Calculated properties

Q: What does r2SCAN+U give for I1 Mn1 O2 Sr1 [No. 63]?
A: The high-frequency edge of the phonon DOS is 679 cm^-1, the frequency of the uppermost LO branch as q → 0 is 670 cm^-1, the ⟨ω$_{ph}$⟩ is 264 cm^-1, the Debye characteristic temperature from the first moment of the phonon spectrum is 506 K, the max. phononic bandgap width is 72 cm^-1 and the vibrational zero-point energy is 49.1 meV per atom.

Q: What does r2SCAN+rVV10 give for Ag3 S3 Se1 V1 [No. 160] (at 300 K)?
A: The median mean free path of heat-carrying phonons is 41 nm, the thermal-conductivity-weighted median phonon group velocity is 1.7 km/s and the median relaxation time of heat-carrying phonons is 22 ps.